surface reaction CH$_3$OH(a) → CH$_3$O(a) + H(a) on the N termination of ε-TaN(10$\bar{1}$1) by rev-vdW-DF2 -> O-H distance in the transition state (breaking bond) 1.17 Å, magnitude of the transition state's imaginary frequency (rigid slab) 923 cm-1, net Bader charge on the adsorbate in the transition state -0.08 e, zero-point correction to the forward barrier -0.14 eV
surface reaction H$_2$O* + Cl* ⟶ HCl* + OH* on the Al/Rh-terminated RhAl(110) slab by rev-vdW-DF2 -> O-H distance in the transition state (breaking bond) 2.53 Å, H-Cl distance in the transition state (forming bond) 1.31 Å, magnitude of the transition state's imaginary frequency (rigid slab) 267 cm-1, net Bader charge on the adsorbate in the transition state -0.82 e, zero-point correction to the forward barrier -0.14 eV
the reaction H2O* → OH* + H* on Mo(110) precovered with 10.7 F per nm², 1.12 nm² cell by rev-vdW-DF2 (remark: the layer has a lower arrangement that the search missed; the barrier may be too high, as the path starts above the reactants' lowest state) -> O-H distance in the transition state (breaking bond) 1.22 Å, magnitude of the transition state's imaginary frequency (rigid slab) 1334 cm-1, net Bader charge on the adsorbate in the transition state -0.28 e, zero-point correction to the forward barrier -0.21 eV
the reaction COOH* → CO2* + H* on Si-terminated C49-TiSi2(021) (axes a < c < b) by rev-vdW-DF2 -> O-H distance in the transition state (breaking bond) 1.23 Å, magnitude of the transition state's imaginary frequency (rigid slab) 1179 cm-1, net Bader charge on the adsorbate in the transition state -1.33 e, zero-point correction to the forward barrier -0.20 eV
surface reaction CCOH_ads → CCO_ads + H_ads on single-crystal Ru(10$\bar{1}$1) by rev-vdW-DF2 -> O-H distance in the transition state (breaking bond) 1.35 Å, magnitude of the transition state's imaginary frequency (rigid slab) 1516 cm-1, net Bader charge on the adsorbate in the transition state -0.79 e, zero-point correction to the forward barrier -0.22 eV
elementary step *OH → *H + *O on the Si-terminated (111) surface of CoSi$_2$ by rev-vdW-DF2 -> O-H distance in the transition state (breaking bond) 1.42 Å, magnitude of the transition state's imaginary frequency (rigid slab) 1177 cm-1, net Bader charge on the adsorbate in the transition state -1.24 e, zero-point correction to the forward barrier -0.14 eV
reaction H2O* + O* → 2 OH* on Si-terminated MnP-type RhSi(011) (axes b < a < c) by rev-vdW-DF2 (remark: the barrier may be too low, as DFT didn't follow the whole path) -> O-H distance in the transition state (breaking bond) 1.27 Å, H-O distance in the transition state (forming bond) 1.18 Å, magnitude of the transition state's imaginary frequency (rigid slab) 654 cm-1, net Bader charge on the adsorbate in the transition state -1.36 e
bond-breaking step that turns adsorbed CH$_2$OH into adsorbed HCHO plus hydrogen adatom on Ni/Si-terminated NiSi(111) by rev-vdW-DF2 -> O-H distance in the transition state (breaking bond) 1.30 Å, magnitude of the transition state's imaginary frequency (rigid slab) 1233 cm-1, net Bader charge on the adsorbate in the transition state -1.11 e, zero-point correction to the forward barrier -0.19 eV